Calculated properties

compound	system	theory	As Hirshfeld charge [e]	Hirshfeld charge on each methylamido ligand [e]	Hirshfeld ρ$_s$(As)	Hirshfeld spin population on each methylamido ligand
gaseous As(NHMe)3⁺	doublet, cation of: tris(methylamino)arsine	ωB97X-D3(BJ)	0.54	0.16	0.33	0.22